First-principles data

- Pt2YSi (Cmcm, No. 63): DFT (r2SCAN) shear modulus G 71.3 GPa, Young modulus 187 GPa, Poisson coefficient 0.31, ρ_calc 12.2 g cm⁻³, inverse volume compressibility 165 GPa, A_U 0.73
- Zn2AuPd6 (Fmmm, No. 69): DFT (r2SCAN) shear modulus G 44.7 GPa, Young modulus 123 GPa, Poisson coefficient 0.38, ρ_calc 12 g cm⁻³, inverse volume compressibility 167 GPa, A_U 3.4